DFT results

Within r2SCAN, of the electrons alone, at long wavelengths, PbHfO3 in Ima2 is found to have a refractive index of 2.340 and a birefringence of 0.039.
Cs2NaGaF6 in Fm-3m was studied in r2SCAN, of the electrons alone, at long wavelengths, where its refractive index equals 1.510 and its birefringence equals 0.000.
Within r2SCAN, of the electrons alone, at long wavelengths, Ruddlesden–Popper NaSmTiO4 in P4/nmm is found to have a refractive index of 2.038 and a birefringence of 0.092.
Within PBEsol, of the electrons alone, ZnIn2Te4 in I-4 is found to have a refractive index of 3.289 and a birefringence of 0.074.
Within r2SCAN, of the electrons alone, at long wavelengths, K2ZrAs2O6 in R-3m is found to have a refractive index of 1.863 and a birefringence of 0.289.
Within PBEsol, of the electrons alone, at long wavelengths, CuTaN2 in P21/m is found to have a refractive index of 3.661 and a birefringence of 0.486.
calcite LuBO3 was studied in r2SCAN, of the electrons alone, at long wavelengths, where its refractive index equals 1.806 and its birefringence equals 0.080.
CaLa4Ti4O15 in P-3c1 was studied in r2SCAN, of the electrons alone, at long wavelengths, where its refractive index equals 2.347 and its birefringence equals 0.121.
trirutile Li2TiF6 was studied in r2SCAN, of the electrons alone, at long wavelengths, where its refractive index equals 1.541 and its birefringence equals 0.022.
Within r2SCAN, of the electrons alone, at long wavelengths, B-Ta2O5 in C2/c is found to have a refractive index of 2.266 and a birefringence of 0.193. When Ta2O5 (phase not stated) is measured, the refractive index is 2.27 (at 488 nm).
Within r2SCAN, of the electrons alone, at long wavelengths, LiTaF6 in R-3 is found to have a refractive index of 1.461 and a birefringence of 0.002.
LiSnP in R-3m was studied in r2SCAN, of the electrons alone, where its refractive index equals 3.248 and its birefringence equals 0.512.